Relaxed structures from a DFT study of these cases:
- the reaction Si* + F* + H(Me2amd)(g) → Si(Me2amd)* + HF(g) (Me2amd = N,N'-dimethylacetamidinate) at a top Si atom (originally bonded to 3 N and 1 F) on β-Si3N4(0001) with 6.0 F and 6.0 NH per nm²
- a top Si atom (originally bonded to 3 N and 1 F) carrying 1 Me2amd (the surface has 1 F fewer; Me2amd = N,N'-dimethylacetamidinate) on β-Si3N4(0001) with 6.0 F and 6.0 NH per nm²

They can include metastable forms and reference structures, such as a clean host or a free molecule. Learned potentials proposed many of the starting structures, and made any amorphous part.

A slab (C4F8H36N62Si45), relaxed in r2SCAN+rVV10 with the first 60 atoms held:
155
Lattice="13.1581 0 0 -6.5791 11.3953 0 0 0 27.5" pbc="T T F"
H 10.907 0.976 6
H 6.859 1.361 6
H 1.971 1.461 6
H 4.328 4.775 6
H 0.28 5.159 6
H 8.55 5.26 6
H -2.251 8.573 6
H 6.859 8.958 6
H 1.971 9.058 6
H 4.546 1.866 6.36
H -0.657 2.727 6.36
H 9.269 3.005 6.359
H -2.033 5.664 6.36
H 5.922 6.525 6.36
H 2.689 6.803 6.359
H 4.546 9.463 6.36
H -0.657 10.323 6.36
H -3.89 10.602 6.359
N 8.772 0 7.197
Si 10.487 0.212 7.197
Si 7.731 1.379 7.197
Si 1.52 2.207 7.197
N -0.203 2.392 7.197
N 4.609 2.426 7.197
N 8.752 2.779 7.197
N 2.193 3.798 7.197
Si 3.908 4.011 7.197
Si 1.152 5.177 7.197
Si 8.099 6.006 7.197
N -1.97 6.225 7.197
N 6.376 6.191 7.197
N 2.173 6.577 7.197
N -4.386 7.597 7.197
Si -2.672 7.809 7.197
Si 7.731 8.975 7.197
Si 1.52 9.804 7.197
N -0.203 9.989 7.197
N 4.609 10.023 7.197
N -4.406 10.375 7.197
N 4.386 0 8.649
N 10.985 1.02 8.649
N 1.97 1.372 8.649
N 6.783 1.406 8.649
Si 5.059 1.591 8.649
Si -1.152 2.42 8.649
Si 9.251 3.586 8.649
N -2.193 3.799 8.649
N 4.406 4.818 8.649
N 0.203 5.205 8.649
N 8.549 5.171 8.649
Si -1.52 5.389 8.649
Si 5.427 6.218 8.649
Si 2.672 7.384 8.649
N 4.386 7.597 8.649
N -2.173 8.617 8.649
N 1.97 8.969 8.649
N 6.782 9.003 8.649
Si 5.059 9.188 8.649
Si -1.152 10.017 8.649
Si -3.908 11.183 8.649
Si 10.488 0.201 10.088
Si 7.739 1.38 10.089
Si 1.511 2.2 10.119
N -0.218 2.384 10.1
N 4.619 2.415 10.095
N 8.752 2.791 10.099
N 2.193 3.79 10.114
Si 3.91 3.999 10.092
Si 1.162 5.177 10.093
Si 8.087 6.013 10.09
N -1.956 6.216 10.103
N 6.361 6.195 10.103
N 2.175 6.59 10.102
N -4.386 7.601 10.107
Si -2.668 7.799 10.092
Si 7.74 8.989 10.091
Si 1.508 9.804 10.092
N -0.219 9.98 10.104
N 4.625 10.014 10.105
N -4.406 10.398 10.107
N 2.194 11.39 10.101
N 10.946 1.032 11.529
N 6.792 1.36 11.527
N 4.361 4.844 11.525
N 0.217 5.166 11.537
N 8.568 5.195 11.533
N -2.204 8.62 11.537
N 1.987 8.988 11.538
N 6.796 8.98 11.54
N 1.961 1.386 11.594
Si 5.076 1.594 11.566
Si -1.173 2.418 11.553
Si 9.236 3.601 11.562
Si -1.498 5.386 11.567
Si 5.412 6.21 11.567
Si 2.662 7.394 11.572
Si 5.077 9.193 11.573
Si -1.166 10.005 11.568
Si -3.915 11.202 11.579
N 4.383 0.001 11.67
N 10.953 3.805 11.658
N 4.384 7.607 11.682
N -0.169 2.411 12.926
N 4.639 2.514 12.911
N 8.681 2.74 12.936
N 6.438 6.158 12.94
N -1.958 6.292 12.947
N 2.108 6.528 12.944
N -0.151 9.949 12.949
N 4.617 10.116 12.95
N -4.436 10.308 12.95
Si 10.443 0.241 12.967
Si 7.714 1.351 12.975
Si 3.896 4.02 12.968
Si 1.156 5.125 12.982
Si 8.121 6.006 12.979
Si -2.686 7.818 12.979
Si 7.739 8.926 12.975
Si 1.535 9.81 12.978
Si 1.516 2.202 13.08
N 8.781 7.579 13.137
N 2.18 11.391 13.126
N 2.206 3.78 13.159
H 4.465 2.024 13.813
H -0.656 2.685 13.77
H 9.123 3.023 13.802
H -1.931 5.767 13.811
H 5.966 6.38 13.807
H 2.587 6.779 13.8
H 4.564 9.563 13.797
H -0.607 10.253 13.801
H -3.879 10.503 13.774
H 0.095 0.119 14.136
F 10.876 1.1 14.244
F 4.352 4.894 14.23
F 6.771 8.896 14.247
F 6.776 1.325 14.261
F 0.193 5.112 14.259
F 8.611 5.184 14.257
F -2.239 8.66 14.26
F 2.048 8.996 14.252
N 1.683 1.398 14.632
C 0.59 0.495 15.023
N 3.748 2.047 15.434
H -0.164 0.993 15.637
H -5.598 11.031 15.572
C 2.525 1.778 15.679
H 5.598 2.765 16.017
C 4.629 2.556 16.467
H 4.259 3.486 16.911
C 1.903 1.844 17.05
H 0.924 2.323 17.011
H 4.783 1.829 17.271
H 1.759 0.845 17.466
H 2.54 2.4 17.731

A slab (C4F8H36N62Si45), relaxed in r2SCAN+rVV10 with the first 60 atoms held:
155
Lattice="13.1581 0 0 -6.5791 11.3953 0 0 0 27.5" pbc="T T F"
H 10.907 0.976 6
H 6.859 1.361 6
H 1.971 1.461 6
H 4.328 4.775 6
H 0.28 5.159 6
H 8.55 5.26 6
H -2.251 8.573 6
H 6.859 8.958 6
H 1.971 9.058 6
H 4.546 1.866 6.36
H -0.657 2.727 6.36
H 9.269 3.005 6.359
H -2.033 5.664 6.36
H 5.922 6.525 6.36
H 2.689 6.803 6.359
H 4.546 9.463 6.36
H -0.657 10.323 6.36
H -3.89 10.602 6.359
N 8.772 0 7.197
Si 10.487 0.212 7.197
Si 7.731 1.379 7.197
Si 1.52 2.207 7.197
N -0.203 2.392 7.197
N 4.609 2.426 7.197
N 8.752 2.779 7.197
N 2.193 3.798 7.197
Si 3.908 4.011 7.197
Si 1.152 5.177 7.197
Si 8.099 6.006 7.197
N -1.97 6.225 7.197
N 6.376 6.191 7.197
N 2.173 6.577 7.197
N -4.386 7.597 7.197
Si -2.672 7.809 7.197
Si 7.731 8.975 7.197
Si 1.52 9.804 7.197
N -0.203 9.989 7.197
N 4.609 10.023 7.197
N -4.406 10.375 7.197
N 4.386 0 8.649
N 10.985 1.02 8.649
N 1.97 1.372 8.649
N 6.783 1.406 8.649
Si 5.059 1.591 8.649
Si -1.152 2.42 8.649
Si 9.251 3.586 8.649
N -2.193 3.799 8.649
N 4.406 4.818 8.649
N 0.203 5.205 8.649
N 8.549 5.171 8.649
Si -1.52 5.389 8.649
Si 5.427 6.218 8.649
Si 2.672 7.384 8.649
N 4.386 7.597 8.649
N -2.173 8.617 8.649
N 1.97 8.969 8.649
N 6.782 9.003 8.649
Si 5.059 9.188 8.649
Si -1.152 10.017 8.649
Si -3.908 11.183 8.649
Si 10.488 0.201 10.088
Si 7.739 1.38 10.089
Si 1.511 2.2 10.119
N -0.218 2.384 10.1
N 4.62 2.415 10.096
N 8.752 2.791 10.099
N 2.194 3.79 10.114
Si 3.91 3.999 10.092
Si 1.162 5.177 10.093
Si 8.087 6.013 10.09
N -1.956 6.216 10.103
N 6.361 6.194 10.103
N 2.176 6.59 10.102
N -4.386 7.601 10.107
Si -2.668 7.799 10.092
Si 7.74 8.989 10.091
Si 1.508 9.805 10.092
N -0.219 9.981 10.104
N 4.625 10.014 10.105
N -4.406 10.398 10.107
N 2.194 11.39 10.101
N 10.946 1.032 11.529
N 6.792 1.36 11.527
N 4.362 4.843 11.526
N 0.217 5.167 11.537
N 8.568 5.196 11.532
N -2.204 8.62 11.537
N 1.987 8.989 11.538
N 6.796 8.98 11.54
N 1.962 1.386 11.595
Si 5.076 1.594 11.566
Si -1.173 2.418 11.553
Si 9.236 3.602 11.562
Si -1.499 5.386 11.567
Si 5.412 6.21 11.567
Si 2.662 7.394 11.57
Si 5.077 9.192 11.573
Si -1.166 10.005 11.568
Si -3.915 11.202 11.58
N 4.383 0.001 11.67
N 10.953 3.805 11.657
N 4.384 7.606 11.682
N -0.169 2.411 12.926
N 4.637 2.513 12.912
N 8.681 2.741 12.936
N 6.437 6.157 12.941
N -1.958 6.292 12.947
N 2.107 6.53 12.943
N -0.15 9.948 12.948
N 4.618 10.115 12.949
N -4.437 10.308 12.95
Si 10.443 0.24 12.967
Si 7.714 1.351 12.975
Si 3.896 4.019 12.968
Si 1.156 5.126 12.982
Si 8.121 6.006 12.979
Si -2.686 7.818 12.979
Si 7.739 8.927 12.976
Si 1.535 9.81 12.978
Si 1.515 2.204 13.079
N 8.78 7.579 13.136
N 2.18 11.391 13.126
N 2.206 3.782 13.157
H 4.47 2.021 13.813
H -0.656 2.682 13.77
H 9.122 3.024 13.802
H -1.931 5.767 13.811
H 5.965 6.373 13.809
H 2.58 6.789 13.799
H 4.569 9.565 13.798
H -0.608 10.246 13.802
H -3.887 10.511 13.777
H 0.106 0.116 14.145
F 10.878 1.098 14.244
F 4.353 4.891 14.232
F 6.771 8.896 14.248
F 6.776 1.326 14.261
F 0.194 5.112 14.26
F 8.612 5.184 14.256
F -2.239 8.659 14.26
F 2.048 8.997 14.252
N 1.687 1.405 14.632
C 0.597 0.501 15.03
N 3.752 2.046 15.447
H -0.16 1.001 15.639
H -5.587 11.045 15.588
C 2.521 1.802 15.682
H 5.613 2.714 16.052
C 4.627 2.554 16.485
H 4.281 3.511 16.89
C 1.881 1.914 17.041
H 0.898 2.379 16.972
H 4.734 1.848 17.315
H 1.744 0.929 17.494
H 2.503 2.503 17.709

A slab (C4F8H36N62Si45), relaxed in r2SCAN+rVV10 with the first 60 atoms held:
155
Lattice="13.1581 0 0 -6.5791 11.3953 0 0 0 27.5" pbc="T T F"
H 10.907 0.976 6
H 6.859 1.361 6
H 1.971 1.461 6
H 4.328 4.775 6
H 0.28 5.159 6
H 8.55 5.26 6
H -2.251 8.573 6
H 6.859 8.958 6
H 1.971 9.058 6
H 4.546 1.866 6.36
H -0.657 2.727 6.36
H 9.269 3.005 6.359
H -2.033 5.664 6.36
H 5.922 6.525 6.36
H 2.689 6.803 6.359
H 4.546 9.463 6.36
H -0.657 10.323 6.36
H -3.89 10.602 6.359
N 8.772 0 7.197
Si 10.487 0.212 7.197
Si 7.731 1.379 7.197
Si 1.52 2.207 7.197
N -0.203 2.392 7.197
N 4.609 2.426 7.197
N 8.752 2.779 7.197
N 2.193 3.798 7.197
Si 3.908 4.011 7.197
Si 1.152 5.177 7.197
Si 8.099 6.006 7.197
N -1.97 6.225 7.197
N 6.376 6.191 7.197
N 2.173 6.577 7.197
N -4.386 7.597 7.197
Si -2.672 7.809 7.197
Si 7.731 8.975 7.197
Si 1.52 9.804 7.197
N -0.203 9.989 7.197
N 4.609 10.023 7.197
N -4.406 10.375 7.197
N 4.386 0 8.649
N 10.985 1.02 8.649
N 1.97 1.372 8.649
N 6.783 1.406 8.649
Si 5.059 1.591 8.649
Si -1.152 2.42 8.649
Si 9.251 3.586 8.649
N -2.193 3.799 8.649
N 4.406 4.818 8.649
N 0.203 5.205 8.649
N 8.549 5.171 8.649
Si -1.52 5.389 8.649
Si 5.427 6.218 8.649
Si 2.672 7.384 8.649
N 4.386 7.597 8.649
N -2.173 8.617 8.649
N 1.97 8.969 8.649
N 6.782 9.003 8.649
Si 5.059 9.188 8.649
Si -1.152 10.017 8.649
Si -3.908 11.183 8.649
N 8.77 0 10.104
Si 10.486 0.2 10.089
Si 7.735 1.386 10.092
Si 1.514 2.2 10.122
N -0.213 2.383 10.095
N 4.619 2.412 10.1
N 8.752 2.793 10.1
N 2.195 3.79 10.114
Si 3.912 3.996 10.095
Si 1.164 5.178 10.09
Si 8.086 6.013 10.09
N -1.962 6.216 10.099
N 6.358 6.189 10.106
N 2.18 6.589 10.102
N -4.389 7.601 10.106
Si -2.672 7.8 10.088
Si 7.738 8.989 10.094
Si 1.509 9.807 10.091
N -0.217 9.983 10.102
N 4.62 10.011 10.104
N -4.407 10.398 10.104
N 10.949 1.029 11.53
N 6.79 1.38 11.537
Si -1.17 2.414 11.544
N 4.374 4.818 11.542
N 0.215 5.179 11.53
N 8.568 5.2 11.534
N -2.203 8.618 11.535
N 1.989 8.994 11.537
N 6.795 8.984 11.544
N 1.966 1.381 11.603
Si 5.069 1.593 11.577
Si 9.244 3.609 11.556
N 10.96 3.804 11.641
Si -1.5 5.385 11.557
Si 5.411 6.198 11.573
Si 2.664 7.399 11.569
Si 5.075 9.186 11.571
Si -1.164 10.005 11.564
Si -3.911 11.196 11.575
N 4.385 7.598 11.675
N -2.193 11.392 11.654
N -0.172 2.413 12.916
N 8.709 2.749 12.932
N 6.434 6.154 12.947
N -1.974 6.282 12.936
N 2.109 6.54 12.942
N -0.147 9.958 12.943
N 4.607 10.1 12.945
N -4.427 10.313 12.948
Si 10.458 0.234 12.972
Si 7.733 1.369 12.974
N 4.585 2.472 12.951
Si 3.883 4.001 12.984
Si 1.153 5.142 12.972
Si 8.118 6.011 12.98
Si -2.695 7.808 12.967
Si 7.735 8.946 12.983
Si 1.539 9.82 12.977
N 8.767 0.006 13.13
Si 1.512 2.195 13.081
N 2.186 3.791 13.145
N 8.771 7.588 13.139
H -0.694 2.659 13.744
H -3.8 10.464 13.733
H 4.411 1.85 13.77
H 9.113 3.061 13.805
H -1.948 5.757 13.8
H 5.959 6.356 13.818
H 2.578 6.798 13.801
H 4.601 9.565 13.805
H -0.613 10.248 13.795
F 4.341 4.869 14.248
F 0.185 5.151 14.248
F 10.921 1.065 14.257
F 6.815 1.397 14.27
F 8.614 5.19 14.257
F -2.23 8.63 14.255
F 6.782 8.94 14.265
F 2.04 9.006 14.256
N 1.653 1.484 14.695
N 3.806 0.656 15.038
H 0.495 3.14 15.333
C 2.566 0.696 15.373
H 5.723 0.052 15.569
H -0.299 1.568 15.603
C 0.656 2.097 15.607
H -2.077 10.194 15.841
C -1.88 11.269 15.883
H -4.139 10.257 16.45
H -5.647 11.177 16.462
C -4.565 11.26 16.508
H 1.049 2.121 16.621
H 4.626 0.179 16.932
H 2.297 0.267 17.483

A slab (C4F8H36N62Si45), relaxed in r2SCAN+rVV10 with the first 60 atoms held:
155
Lattice="13.1581 0 0 -6.5791 11.3953 0 0 0 27.5" pbc="T T F"
H 10.907 0.976 6
H 6.859 1.361 6
H 1.971 1.461 6
H 4.328 4.775 6
H 0.28 5.159 6
H 8.55 5.26 6
H -2.251 8.573 6
H 6.859 8.958 6
H 1.971 9.058 6
H 4.546 1.866 6.36
H -0.657 2.727 6.36
H 9.269 3.005 6.359
H -2.033 5.664 6.36
H 5.922 6.525 6.36
H 2.689 6.803 6.359
H 4.546 9.463 6.36
H -0.657 10.323 6.36
H -3.89 10.602 6.359
N 8.772 0 7.197
Si 10.487 0.212 7.197
Si 7.731 1.379 7.197
Si 1.52 2.207 7.197
N -0.203 2.392 7.197
N 4.609 2.426 7.197
N 8.752 2.779 7.197
N 2.193 3.798 7.197
Si 3.908 4.011 7.197
Si 1.152 5.177 7.197
Si 8.099 6.006 7.197
N -1.97 6.225 7.197
N 6.376 6.191 7.197
N 2.173 6.577 7.197
N -4.386 7.597 7.197
Si -2.672 7.809 7.197
Si 7.731 8.975 7.197
Si 1.52 9.804 7.197
N -0.203 9.989 7.197
N 4.609 10.023 7.197
N -4.406 10.375 7.197
N 4.386 0 8.649
N 10.985 1.02 8.649
N 1.97 1.372 8.649
N 6.783 1.406 8.649
Si 5.059 1.591 8.649
Si -1.152 2.42 8.649
Si 9.251 3.586 8.649
N -2.193 3.799 8.649
N 4.406 4.818 8.649
N 0.203 5.205 8.649
N 8.549 5.171 8.649
Si -1.52 5.389 8.649
Si 5.427 6.218 8.649
Si 2.672 7.384 8.649
N 4.386 7.597 8.649
N -2.173 8.617 8.649
N 1.97 8.969 8.649
N 6.782 9.003 8.649
Si 5.059 9.188 8.649
Si -1.152 10.017 8.649
Si -3.908 11.183 8.649
Si 10.489 0.204 10.091
Si 7.74 1.381 10.089
Si 1.513 2.198 10.123
N -0.216 2.377 10.101
N 4.618 2.417 10.105
N 8.751 2.791 10.1
N 2.191 3.79 10.107
Si 3.903 4.005 10.089
Si 1.159 5.177 10.093
Si 8.089 6.009 10.092
N -1.961 6.214 10.103
N 6.362 6.188 10.102
N 2.175 6.589 10.1
N -4.385 7.598 10.108
Si -2.668 7.797 10.09
Si 7.74 8.984 10.09
Si 1.511 9.805 10.092
N -0.217 9.982 10.104
N 4.621 10.015 10.102
N -4.405 10.395 10.101
N 2.194 11.392 10.104
N 10.946 1.029 11.535
N 6.797 1.36 11.536
N 4.347 4.854 11.521
N 0.213 5.172 11.533
N 8.565 5.189 11.535
N -2.204 8.619 11.537
N 1.996 8.99 11.535
N 6.789 8.968 11.531
N 1.999 1.391 11.596
Si 5.082 1.594 11.566
Si -1.161 2.411 11.566
Si 9.244 3.599 11.563
Si -1.5 5.383 11.566
Si 5.412 6.21 11.562
Si 2.666 7.392 11.566
Si 5.073 9.187 11.566
Si -1.16 9.998 11.569
Si -3.913 11.194 11.57
N 10.958 3.8 11.655
N 4.386 7.603 11.67
N -2.188 11.394 11.677
N -0.156 2.39 12.922
N 4.667 2.546 12.927
N 8.693 2.737 12.941
N 6.431 6.15 12.94
N -1.969 6.289 12.944
N 2.117 6.531 12.937
N -0.138 9.943 12.946
N 4.618 10.096 12.944
N -4.437 10.284 12.923
Si 10.472 0.229 12.978
Si 7.742 1.34 12.97
Si 3.874 4.044 12.965
Si 1.148 5.136 12.981
Si 8.116 5.998 12.982
Si -2.698 7.812 12.974
Si 7.723 8.922 12.967
Si 1.55 9.806 12.979
Si 1.516 2.192 13.084
N 2.197 3.789 13.13
N 8.769 7.575 13.14
N 2.198 11.385 13.137
H -3.841 10.393 13.731
H 5.069 2.227 13.797
H -0.559 2.634 13.83
H 9.168 2.997 13.797
H -1.917 5.769 13.811
H 5.96 6.381 13.806
H 2.541 6.824 13.808
H 4.625 9.563 13.805
H -0.604 10.174 13.815
H 3.767 0.652 14.101
F 0.191 5.179 14.25
F -2.251 8.67 14.25
F 10.919 1.058 14.264
F 6.776 1.325 14.252
F 4.36 4.86 14.25
F 8.601 5.176 14.26
F 6.774 8.92 14.253
F 2.047 8.989 14.256
N 1.848 1.35 14.597
C 3.154 0.822 14.98
H -3.514 11.269 15.517
H 3.698 1.517 15.633
C 0.95 1.49 15.667
N 0.115 2.456 15.655
H -5.436 10.844 16.313
H -1.386 3.548 16.567
C 1.032 0.443 16.749
H 11.539 1.804 16.686
C -0.867 2.6 16.709
H 0.126 0.454 17.348
H 1.879 0.611 17.419
H -0.418 2.618 17.708
